Calculated properties

Compound; Symmetry; System; Functional; Remark; Result
monoclinic HfO2; P21/c; In_Hf–In_Hf, -1 charge state, S = 1/2, symmetry close to C1; PBEsol on HSE06 geometries; this charge is never the stable one; "combined contribution of all hafnium atoms to the net spin magnetisation -0.03 electrons; combined contribution of all indium atoms to the net spin magnetisation -0.01 electrons; combined contribution of all oxygen atoms to the net spin magnetisation 1.03 electrons"
amorphous In-Ga oxide (In:Ga = 1:1); -; Ga atom (bonded to 5 O at 1.82 to 2.10 Å), defect-free, quenched sample 6; r²SCAN with semicore states; "such values missed their lab check; a learned potential made the glass"; ⁷¹Ga quadrupolar coupling constant C_Q -17.6 MHz
β-Ga2O3; C2/m; W on Ga's site, charge +1, spin 1, on the Ga site with 6 O at a mean 2.00 Å, about C1 symmetry, nucleus: W with 6 O at 1.95 to 2.11 Å, part of the defect and with the most spin; HSE; "transition-metal guests' couplings missed their lab check; the orbital term is left out, and may be large; the isotropic part lacks core polarization; in a test radical the isotropic part was over 25% off the all-electron value"; axial part b of the tungsten-183 hyperfine interaction (A∥ = a_iso + 2b) 17.0 MHz
uncovered (110) face of tantalum; -; "C atom (in C2H5Ga; bonded to 3 H and C) of reacted GaEt3 (split into C2H5Ga (on Ta), C2H5 (on Ta), C2H4 (on Ta) and H (on Ta)), surface coverage 0.81 nm⁻²"; PBEsol ΔSCF on r²SCAN+rVV10 geometries; "its lab check passed, but had no case like this; other products may be lower; the hole is probably overscreened in this small cell; a charge-transfer final state, so the main line may lie higher"; C 1s core-level binding energy relative to EF (calibrated against one experimental peak) 284.89 eV
amorphous In-Ga-Zn-O (In:Ga:Zn = 2:2:1); -; "O atom (of a hydroxyl; neighbours Ga at 1.93 Å (which has 4 O), Zn at 2.05 Å (4 O), In at 2.24 Å (6 O); H at 0.980 Å; 0.98 Å from the defect) at interstitial H (charge +1; as a hydroxyl; nearest metals Ga at 2.4 Å, Zn at 2.6 Å, In at 2.7 Å, Ga at 2.8 Å and In at 2.9 Å), spectrum broadened by 1 eV, photon energies calibrated using the experimental ZnO peak"; r²SCAN with a full core hole; "such values missed their lab check; a learned potential made the glass"; "onset energy of the oxygen K-edge NEXAFS spectrum at the 0.25 Mb level 534.47 eV; normalized first moment of the O K-edge XAS spectrum over 528–548 eV 539.52 eV; energy of the absorption maximum in the single-peaked O K-edge spectrum 538.2 eV"
A-type La2O3; -; N_O–V_O, charge 0, spin 1/2, on the O site with 6 La at a mean 2.73 Å and the O site with 4 La at a mean 2.39 Å, about Cs symmetry, nucleus: La with 7 O at 2.35 to 2.75 Å, 3.82 Å from the atom with the most spin, mean of 2 alike; HSE; the isotropic part lacks core polarization; "isotropic hyperfine constant a_iso of ¹³⁹La 11.3 MHz; axial component T of the ¹³⁹La A-tensor (A∥ = a_iso + 2T) 0.18 MHz"
amorphous Al2O3 on an amorphous InGaZn4O7 substrate; -; "O atom (bonded to 3 Al at 1.80 to 1.83 Å; 4.6 Å from the defect's centre; 0.2 Å into the amorphous Al2O3 from the interface) at an O vacancy (charge 0; 2.2 Å into the amorphous InGaZn4O7 from the interface) in a stack"; HSE06 ΔSCF; "atoms' shifts narrowly missed their lab check; one small model of the interface"; O 1s BE shift vs. the same atom without the defect -0.03 eV
non-crystalline SiO2 with 1 mol of OH per 6 mol of Si (simulation cell Si36O75H6); -; reaction Si-O + H2S → Si-SH + H-O of one molecule with one Si-O bond, single typical site: bond length 1.61 Å, Si under attack with 4 O neighbors, departing O with 2 Si neighbors and a bond angle of 150°; r²SCAN+rVV10; "not checked against measurements; the glass is a bond-switching model"; energy of the pre-reaction complex relative to the gas-phase molecule and the bare glass -0.46 eV
glassy WO3; -; reaction W-O + HF → W-F + H-O of one molecule with one W-O bond, single typical site: bond length 1.93 Å, W under attack with 6 O neighbors, departing O with 2 W neighbors and a bond angle of 109°; r²SCAN+rVV10; "this method missed its lab check on reaction energies; a learned potential made the glass; its cells are open ones, with large voids; the search is unsure in glasses with a metal; the attacked bond doesn't fully break"; "reaction Gibbs energy at 25 °C and 1 bar partial pressure of each gas 0.14 eV; reaction Gibbs energy at 400 °C and 1 bar partial pressure of each gas 0.71 eV; reaction Gibbs energy at 900 °C and 1 bar partial pressure of each gas 1.45 eV"
ionization equilibrium [Mg(NO3)(H2O)5]⁺ ⇌ H⁺ + [Mg(NO3)(OH)(H2O)4] in aqueous media; -; ligand, in any protonation state: nitrate; ωB97M-V/SMD//B3LYP-D4 with no outer waters and a literature proton hydration energy; "this method missed its lab check; the method's mean absolute error on like measurements is 4.1 log units"; "pKa (25 °C) 11.0; standard reaction free energy ΔG° at 25 °C 62.5 kJ mol⁻¹"
bare (001) surface of C54-TiSi2; -; "C atom (bonded to 3 H and N; C-N 1.45 Å; one of 4 alike) of intact adsorbed Sn(NMe2)4, surface coverage 0.64 nm⁻²"; r²SCAN on r²SCAN+rVV10 geometries; "the thin slab distorts; the surface is metastable, as it has a lower form; partly dissociated, with a bond stretched by over 18%; at best metastable, as a reacted form is lower"; "atoms-in-molecules (AIM) charge on C in the ground state 0.45 e; initial-state ΔBE(C 1s) range across like atoms (max − min) 0.06 eV"
amorphous In-Ga-Zn-O (In:Ga:Zn = 1:1:2); -; "O atom (bonded to 1 Ga and 2 Zn; 2.43 Å from the defect) at interstitial H (charge +1; as a hydroxyl; nearest metals In at 2.7 Å, In at 2.8 Å, Zn at 2.9 Å, Zn at 2.9 Å and Ga at 3.1 Å)"; HSE06 on r²SCAN geometries; "such values missed their lab check; a learned potential made the glass"; ¹⁷O NMR quadrupolar coupling parameter C_Q -4.74 MHz
monoclinic ZrO2; P21/c; interstitial C, net spin 0 μB at charge +4 and 1 μB at charge +3, in a metastable form at charge +3; DD-r²SCAN; "one charge is never the lowest (negative U); such values missed their lab check"; "E(q = +4, Req of q = +3) − E(q = +4, Req of q = +4) 2.18 eV; dimensionless Huang–Rhys coupling constant S for the defect relaxing in charge state +4 from its charge +3 geometry 39; effective phonon energy at charge +4, +4/+3 configuration coordinate 53 meV; E(q = +3, Req of q = +4) − E(q = +3, Req of q = +3) 1.62 eV; dimensionless Huang–Rhys coupling constant S for the defect relaxing in charge state +3 from its charge +4 geometry 28; effective phonon energy at charge +3, +4/+3 configuration coordinate 55 meV"
amorphous In-Ga-Zn-O (In:Ga:Zn = 5:1:6); -; "O atom (neighbours Zn at 1.88 Å (which has 3 O), In at 2.06 Å (4 O), In at 2.12 Å (5 O); 2.43 Å from the defect) at an O vacancy (charge +2; the missing O was bonded to 3 In and 1 Ga; nearest metals In at 2.4 Å, In at 2.5 Å, Ga at 2.6 Å, In at 2.8 Å and Zn at 3.4 Å), spectrum broadened by 1 eV, photon energies calibrated using the experimental ZnO peak"; LAK with a full core hole on r²SCAN geometries; "such values missed their lab check; a learned potential made the glass"; location of the 5th of 5 maxima in the O K-edge absorption cross-section 546.6 eV
OH⁻-mediated Sn–O bond scission in the SnO2 model cluster Sn(OH)3-OSn(OH)3 in water; -; microsolvated by 4 additional H2O, c(etchant) = 1 mol/L, bond hydrolysis; r²SCAN-D4/SMD//B3LYP-D4; "this method missed its lab check; includes the metal's uptake of water; the metal may hold too few waters; forms with a further bridge, which can be much lower, were left out"; "free energy of the pre-reaction complex with respect to the isolated reactants at 25 °C -167.9 kJ mol⁻¹; Gibbs free energy of activation for Sn–O bond cleavage at 25 °C relative to the separated reactants -121.1 kJ mol⁻¹; free energy of the product complex with respect to the isolated reactants at 25 °C -148.2 kJ mol⁻¹"
amorphous In-Zn-O with In:Zn = 1:2; -; In atom (bonded to 6 O at 2.11 to 2.27 Å) (the higher in coupling of 2 such), non-defective cell, melt-quench realization 3; LAK on r²SCAN geometries; "such values missed their lab check, which had only other elements; a learned potential made the glass"; ¹¹⁵In quadrupolar coupling constant C_Q 181 MHz
Ruddlesden-Popper Ba4Hf3O10; -; (001) film at +2% biaxial strain, space group Cmce, the ideal Ruddlesden-Popper cell's axes a ≤ b; GGA-PBEsol; "the same calculation in r2SCAN+rVV10 missed its lab check; functionals give different space groups; r2SCAN+rVV10 missed a lab check of how strain shifts anatase's soft mode"; "soft phonon frequency for polarization along a 78 cm-1; frequency of the b-polarised soft phonon 78 cm-1; frequency of the c-polarised soft phonon 109 cm-1; soft-mode dielectric strength normalised to the sum over all polar phonons (E ∥ a) 0.40; proportion of the ionic dielectric response along b arising from the soft phonon 0.40; relative contribution of the soft mode to the lattice dielectric constant along c 0.24"
clean InAs(001)-β2(2×4); -; reaction Al(CH3)3(g) → Al(CH3)2* + CH3* (dissociative adsorption) at the two atoms of one dimer (bare As and bare As), first-layer dimer, supercell area 2.96 nm²; HSE06-D3(BJ)//r²SCAN+rVV10; r2SCAN+rVV10 missed its lab check on barriers; "activation energy from the adsorbed state 1.50 eV; apparent activation energy (TS relative to the separated reactants) 0.34 eV; reverse activation barrier Ea(rev) 0.63 eV; ΔE‡_overall, largest rise from any state to a subsequent one 1.50 eV"
(OH + H)/Si(100)-(2×1) (one pair per dimer, all OH on one side of the row); -; "F atom (in C5H2F6O2; bonded to C; one of 6 alike) of reacted hexafluoroacetylacetone (enol) (inserted into a surface Si-Si bond), surface coverage 0.85 nm⁻²"; HSE06 ΔSCF on r²SCAN+rVV10 geometries; "not checked against measurements; the surface is metastable, as it has a lower form; other products may be lower"; core-level F 1s binding-energy shift relative to F bonded to C in gaseous Hhfac, a mean over 6 such atoms -2.30 eV
magnesium zinc oxide MgZnO2; Pmc21; Pd_Mg center, chemically ordered alloy; DD-RSH-CAM; -; "Pd–O nearest-neighbour bond length for charge 0 2.12 Å; Pd displacement from the ideal lattice site, charge state 0 0.11 Å; Pd–O nearest-neighbour bond length for charge -1 2.15 Å; Pd displacement from the ideal lattice site, charge state -1 0.37 Å"
clean Co(0001) single-crystal surface; -; ordered monolayer of the sulfonic acid C10H5F17O3S (R-SO3H → RSO3* + ½ H2, R = 1H,1H,2H,2H-perfluorodecyl), coverage 3.81 molecules nm⁻², 2 per surface cell; optB88-vdW on rev-vdW-DF2 geometries; not checked against measurements; energy of reaction per attached molecule starting from the unfunctionalised substrate and the gas (negative if downhill) -2.65 eV
Pd diffusion in fcc Cu along the Σ3 (111) symmetric tilt grain boundary with tilt axis [1-10]; -; -; r²SCAN; this method missed its lab check; "substitutional palladium energy relative to the most stable palladium state there 0.00 eV; energy of substitutional Pd paired with an Cu-site vacancy, relative to the lowest-energy Pd state there 1.12 eV"
Ge(100)-(2×1), with one Cl on each dimer atom; -; band of the Ge-Cl stretch of Cl bonded to Ge (8 modes per cell), 1.3 nm² cell; GGA-PBEsol; -; ω_harm (intensity-weighted mean) 407 cm-1
clean anatase TiO2(101) surface; -; "surface O atom (bonded to 2 Ti, and to C of the adsorbate; 0.2 Å above the adsorbate-free surface's top heavy atom) beside intact adsorbed hexafluoroacetylacetone (enol), surface coverage 0.86 nm⁻²"; HSE06 ΔSCF on r²SCAN+rVV10 geometries; "its lab check passed, but had no case like this; at best metastable, as a reacted form is lower"; "EB(O 1s) (adsorbate-free surface E_vac = 0, calibrated to one experimental line) 537.04 eV; O 1s binding energy shift relative to the substrate peak 1.40 eV"